1. GaBN2 (space group P-6m2, #187): rev-vdW-DF2 (remark: doubtful) directional harmonic mean hole mass ⟨1/mh*⟩⁻¹ 0.507 m₀
2. Li2SnS2Se (space group Cmc21): DFT (PBEsol) directional harmonic mean hole mass ⟨1/mh*⟩⁻¹ 0.635 m₀, Voigt–Reuss–Hill shear modulus 12.08 GPa, polycrystalline Young's modulus (Hill) 32.09 GPa, Poisson's ratio νH in the Hill approximation 0.328, polycrystalline longitudinal sound velocity 3.787 km s⁻¹
3. Pb3SnSeTe3 (space group R3m, #160): r2SCAN meta-GGA (remark: doubtful) directional harmonic mean hole mass ⟨1/mh*⟩⁻¹ 0.109 m₀
4. LiLu2NbO6 (space group P21/c): HISS+SOC (remark: doubtful) directional harmonic mean hole mass ⟨1/mh*⟩⁻¹ 2.193 m₀
5. C2MgN2Se2 (space group P2_1/c, #14), external pressure of 4.5 GPa: r2SCAN+D3(BJ) directional harmonic mean hole mass ⟨1/mh*⟩⁻¹ 0.766 m₀
6. Ag2InAsTe4 (space group I-4): MS2 directional harmonic mean hole mass ⟨1/mh*⟩⁻¹ 0.688 m₀
7. HfTi2SiC4 (space group P3m1, #156): DFT-LDA directional harmonic mean hole mass ⟨1/mh*⟩⁻¹ 1.400 m₀
8. Cd3STe2 (space group Imm2, #44), under biaxial strain of -3% in the (001) plane: SOGGA (remark: doubtful) directional harmonic mean hole mass ⟨1/mh*⟩⁻¹ 0.140 m₀
9. Bi2Se3 (space group P31c, #159), under biaxial strain of -1% in the (10-10) plane: HSE06 hybrid DFT (remark: doubtful) directional harmonic mean hole mass ⟨1/mh*⟩⁻¹ 0.526 m₀ [measured: unstrained Bi2Se3 (R-3m): hole mass 0.125 m_e]
10. Pb2MnZnO2SeS (space group P3m1, #156): r2SCAN meta-GGA directional harmonic mean hole mass ⟨1/mh*⟩⁻¹ 0.488 m₀, maximum local spin moment 4.386 Bohr magnetons
11. α-cristobalite GeO2, -2.4% uniaxial deformation along [110]: M11-L directional harmonic mean hole mass ⟨1/mh*⟩⁻¹ 2.964 m₀
12. Ba2YTaO6 (space group P4/mmm, #123): r2SCAN meta-GGA (remark: doubtful) directional harmonic mean hole mass ⟨1/mh*⟩⁻¹ 0.719 m₀
13. WPbO4 (space group P2_13, #198): r2SCAN+rVV10 directional harmonic mean hole mass ⟨1/mh*⟩⁻¹ 4.215 m₀
14. cubic perovskite PbSnO3 (space group Pm-3m): DFT (PBEsol) (remark: doubtful) directional harmonic mean hole mass ⟨1/mh*⟩⁻¹ 1.414 m₀
15. C6H12Te2 (space group P-1, #2), lattice parameters set to C6H12Se2 values: rVV10 (remark: doubtful) directional harmonic mean hole mass ⟨1/mh*⟩⁻¹ 3.379 m₀
16. CaTiPb2O6 (space group F-43m): EV93 (remark: doubtful) directional harmonic mean hole mass ⟨1/mh*⟩⁻¹ 1.440 m₀